Calculated properties

Q: What does r²SCAN give for an isolated Al solute atom in tetragonal Y<sub>16</sub>AlSi<sub>11</sub> (space group P-4)?
A: The impurity solution enthalpy is 0.19 eV, the E<sub>sol</sub>(dopant) at the solubility limit is 0.91 eV and the volume change per dopant atom is 5.3 Å3.

Q: What does r²SCAN give for an isolated Cd solute atom in monoclinic Ni<sub>16</sub>CdGe<sub>15</sub> (space group Pm)?
A: The impurity solution enthalpy is 0.61 eV, the E<sub>sol</sub>(dopant) at the solubility limit is 0.61 eV, the volume change per dopant atom is 4.9 Å3 and the binding energy E<sub>bind</sub> between a dopant atom and a vacancy is 0.44 eV.

Task: estimate the r²SCAN result for an isolated Ru solute atom in orthorhombic Nb<sub>11</sub>RuSi<sub>24</sub> (space group C222).
Answer: impurity solution enthalpy -0.80 eV, E<sub>sol</sub>(dopant) at the solubility limit 0.90 eV, volume change per dopant atom -6.1 Å3 and binding energy E<sub>bind</sub> between a dopant atom and a vacancy 0.60 eV

Q: What does r²SCAN give for an isolated Sb solute atom in orthorhombic Cu<sub>24</sub>Ge<sub>7</sub>Sb (space group Imm2)?
A: The impurity solution enthalpy is 0.52 eV, the E<sub>sol</sub>(dopant) at the solubility limit is 0.52 eV, the volume change per dopant atom is 8.3 Å3 and the binding energy E<sub>bind</sub> between a dopant atom and a vacancy is 0.23 eV.

Q: What does r²SCAN give for an isolated Te solute atom in cubic Ti<sub>16</sub>Ru<sub>15</sub>Te (space group Fm-3m) (remark: with the Te on Ti)?
A: The impurity solution enthalpy is 0.37 eV, the E<sub>sol</sub>(dopant) at the solubility limit is 0.97 eV, the volume change per dopant atom is 4.1 Å3 and the binding energy E<sub>bind</sub> between a dopant atom and a vacancy is 0.53 eV.

Q: What does r²SCAN give for an isolated Pb solute atom in cubic Cu<sub>24</sub>Al<sub>7</sub>Pb (space group Fm-3m)?
A: The impurity solution enthalpy is 1.66 eV, the E<sub>sol</sub>(dopant) at the solubility limit is 1.66 eV, the volume change per dopant atom is 11.9 Å3 and the binding energy E<sub>bind</sub> between a dopant atom and a vacancy is 0.45 eV.

Task: estimate the r²SCAN result for an isolated Mn solute atom in monoclinic MnTa<sub>35</sub>N<sub>18</sub> (space group Cm).
Answer: impurity solution enthalpy 0.90 eV, E<sub>sol</sub>(dopant) at the solubility limit 0.92 eV, volume change per dopant atom -1.8 Å3 and binding energy E<sub>bind</sub> between a dopant atom and a vacancy 0.44 eV

Q: What does r²SCAN give for a dilute Cm solute in hexagonal Y<sub>7</sub>CmB<sub>16</sub> (space group P6/mmm)?
A: The impurity solution enthalpy is 0.66 eV, the E<sub>sol</sub>(dopant) at the solubility limit is 0.66 eV, the volume change per dopant atom is 1.6 Å3 and the binding energy E<sub>bind</sub> between a dopant atom and a vacancy is 0.15 eV.

Task: estimate the r²SCAN result for an isolated Sb solute atom in triclinic Ta<sub>48</sub>Ge<sub>15</sub>Sb (space group P1).
Answer: impurity solution enthalpy 0.22 eV, E<sub>sol</sub>(dopant) at the solubility limit 0.88 eV, volume change per dopant atom 7.4 Å3 and binding energy E<sub>bind</sub> between a dopant atom and a vacancy 0.75 eV

Q: What does r²SCAN give for a dilute Ac solute in AcZr35 (space group P-6m2)?
A: The impurity solution enthalpy is 1.30 eV, the E<sub>sol</sub>(dopant) at the solubility limit is 1.30 eV, the volume change per dopant atom is 12.8 Å3 and the binding energy E<sub>bind</sub> between a dopant atom and a vacancy is 0.65 eV.

Q: What does r²SCAN give for an isolated Sb solute atom in rhombohedral Mo<sub>26</sub>Sb (space group R-3m)?
A: The impurity solution enthalpy is 0.59 eV, the E<sub>sol</sub>(dopant) at the solubility limit is 0.59 eV, the volume change per dopant atom is 5.1 Å3 and the binding energy E<sub>bind</sub> between a dopant atom and a vacancy is 1.61 eV.

Task: estimate the r²SCAN result for a dilute Bi solute in Pd11Ag24Bi (space group Cm) (remark: with the Bi on Ag).
Answer: impurity solution enthalpy 0.17 eV, E<sub>sol</sub>(dopant) at the solubility limit 0.98 eV, volume change per dopant atom 9.8 Å3 and binding energy E<sub>bind</sub> between a dopant atom and a vacancy 0.66 eV

Task: estimate the LDA result for an isolated Th solute atom in hexagonal Y<sub>7</sub>ThB<sub>16</sub> (space group P6/mmm).
Answer: impurity solution enthalpy 0.57 eV, E<sub>sol</sub>(dopant) at the solubility limit 0.64 eV, volume change per dopant atom 4.0 Å3 and binding energy E<sub>bind</sub> between a dopant atom and a vacancy 0.31 eV

Task: estimate the r²SCAN result for an isolated La solute atom in hexagonal LaZr<sub>35</sub> (space group P6/mmm).
Answer: impurity solution enthalpy 0.77 eV, E<sub>sol</sub>(dopant) at the solubility limit 0.77 eV, volume change per dopant atom 8.5 Å3 and binding energy E<sub>bind</sub> between a dopant atom and a vacancy 0.69 eV

Q: What does r²SCAN give for a dilute S solute in Ta48Ge15S (space group P1)?
A: The impurity solution enthalpy is -1.79 eV, the E<sub>sol</sub>(dopant) at the solubility limit is 0.42 eV, the volume change per dopant atom is -5.1 Å3 and the binding energy E<sub>bind</sub> between a dopant atom and a vacancy is 0.50 eV.